## tetragonal Ca4MnTe5 (I-4, tetragonal)
r²SCAN+rVV10 results
ΔEf: -1.4 eV per atom

## monoclinic Mn3Al2B2 (P2/m, monoclinic)
r2SCAN results
ΔEf: -0.3 eV per atom

## orthorhombic Ti3Nb2B6 (Cmmm, orthorhombic)
r2SCAN results
ΔEf: -0.9 eV per atom

## Ag2Ga2TeSe3 (C2)
HSE06 results
ΔEf: -0.5 eV per atom

## LiCd2InSe4 (Pmn21)
r2SCAN results
ΔEf: -0.9 eV per atom

## orthorhombic Sr3Hf2O7 (Cmc2_1, orthorhombic)
r2SCAN results
ΔEf: -3.6 eV per atom

## monoclinic Sc5SnTe5 (C2/m, monoclinic)
r²SCAN+rVV10 results
ΔEf: -1.3 eV per atom

## Sb3Te2S8 (C2/m)
r²SCAN+rVV10 results
ΔEf: -0.1 eV per atom

## Ta2Ge (I4/mcm)
r2SCAN results
ΔEf: -0.3 eV per atom

## Ga2Ge4O11 (P-1)
r²SCAN+rVV10 results
ΔEf: -1.8 eV per atom

## tetragonal ZrTi2Ga4 (I4/mmm, tetragonal)
r2SCAN results
ΔEf: -0.6 eV per atom

## Cd3TeSe2 (Fdd2)
r²SCAN+rVV10 results
ΔEf: -0.6 eV per atom

## β-Ta2H
r2SCAN results
ΔEf: -0.2 eV per atom
measured: Ta2H (phase not stated): formation enthalpy -32.6 kJ/mol, or -0.113 eV/atom (single crystal, 298 K)

## fergusonite LuTaO4 (C2/c, monoclinic)
r2SCAN results
ΔEf: -3.5 eV per atom

## orthorhombic K2CuBr3 (Pnma, orthorhombic)
HSE06 results
ΔEf: -1.4 eV per atom

## monoclinic Nd5Pd2O12 (C2/m, monoclinic)
r2SCAN results
ΔEf: -2.6 eV per atom